First-principles data

Cu2CdGeSe2S2 [C2]; HSE06; complexity factor of the holes in HSE06: 1.3; hole mass in HSE06, in the lightest direction: 0.43 mₑ; hole mass in HSE06, in the heaviest direction: 1.31 mₑ; least vertical distance from the holes' band to the next, near its edge, in HSE06: 0.04 eV; assured complexity factor of the holes in HSE06: 1.3; assured density-of-states mass of the holes in HSE06: 0.79 mₑ
CdZn2S3 (0 1 0) [Cc]; band alignment in G0W0 (on r²SCAN's bands); ionisation energy by G0W0: 7.22 eV; electron affinity by G0W0: 4.07 eV; margin for making hydrogen at pH 7 by G0W0: -0.04 eV; margin for making oxygen at pH 7 by G0W0: 1.96 eV; limiting margin for splitting neutral water by G0W0 at the most stable face: -0.04 eV
Gd12Ta3PO28 [C2/m]; r2SCAN (remark: the magnetic order is undecided); net magnetic moment: 0.00 μB per atom
LiBi3S5 [C2/m]; r²SCAN+rVV10; calculated band gap: 1.47 eV
FeGa3 [P42/mnm], oxygen interstitial; r2SCAN; binding energy of one added O atom: 1.52 eV; volume that one added O atom takes up: 6.7 Å³; change of the cell's net moment with one O atom added: 0.00 μB
Sc3RhO [Cmcm], sulfur interstitial; r2SCAN (remark: with one O atom pushed out of its site); volume that one added S atom takes up: 27.3 Å³
LiAg5Cd4 (2 0 1) [P-1]; r2SCAN; work function: 4.26 eV
Zr6O [P2221], (010) surface; r2SCAN; surface energy: 1.88 J/m²